crystal	case	method	remark	Voronoi spin population of the atom [electrons]
silicon (Si)	Be substitutional, charge -1, spin 1/2, about Cs symmetry, nucleus: Si with 4 Si at 2.36 to 2.37 Å, 3.91 Å from the atom with the most spin	r2SCAN on HSE06 geometries	probably depends on the cell's size	0.022
m-hafnium oxide	Hf-site Ti paired with a F interstitial defect, charge -2, spin 1/2, about C1 symmetry, nucleus: Hf with 7 O at 2.04 to 2.25 Å, 3.47 Å from the atom with the most spin	r2SCAN on HSE06 geometries	-	0.004